GGA-PBEsol gives a neutral In interstitial in Sr6AgIn [C2/m] (32-atom cell, from the pure elements) an E_f of -0.42 eV.